When the (11-20) surface of Zr5CoSb3 (space group P63/mcm) (no spin) is calculated with PBEsol, the surface formation energy is 1.47 J/m².

When Na16Al8Ta5Nb3O40 (012) (space group P1, No. 1) is calculated with r²SCAN, the surface formation energy is 1.25 J/m².

When the (11-22) surface of SnGeSiO6 (space group P312) is calculated with r²SCAN, the surface formation energy is 1.66 J/m².

We ran r²SCAN on the (121) surface of Zn2SnSiAs4 (space group I-4) and found that its surface formation energy is 0.75 J/m².

We ran r2SCAN+rVV10 on InPb2Bi (20-23) (space group P-6m2, No. 187) and found that its surface formation energy is 0.42 J/m².

When the (331) surface of fcc Ir (space group Fm-3m) is calculated with r²SCAN, the surface formation energy is 2.99 J/m².

When SOF2 (121) (space group Pmn2_1, No. 31) is calculated with r2SCAN+rVV10, the surface formation energy is 0.16 J/m².

When Ti2NbC2N (01-12) (space group P-3m1, No. 164) is calculated with r²SCAN, the surface formation energy is 1.61 J/m².

When the (110) surface of CsRbCdSnTe4 (space group I222) is calculated with r2SCAN+rVV10, the surface formation energy is 0.27 J/m².

We ran r2SCAN+rVV10 on AlSb (001) (space group Pbam, No. 55) and found that its surface formation energy is 0.67 J/m².

We ran r²SCAN on PaCoPb (100) (space group F-43m, No. 216) (non-spin-polarized) (remark: may be polar) and found that its surface formation energy is 1.28 J/m².

When Mg2SeS (320) (space group Pna2_1, No. 33) is calculated with r²SCAN, the surface formation energy is 0.57 J/m².

When Mo2Zn3Ga (10-10) (space group P6_3/mmc, No. 194) is calculated with r²SCAN, the surface formation energy is 1.82 J/m².

We ran r²SCAN on PbCdTe2 (114) (space group I-42d, No. 122) and found that its surface formation energy is 0.25 J/m².

We ran r²SCAN on AlGeTaO6 (110) (space group P4_2nm, No. 102) and found that its surface formation energy is 1.15 J/m².

When chalcopyrite CdSiP2 (101) is calculated with r²SCAN (remark: perhaps lowered by a distortion), the surface formation energy is 0.98 J/m².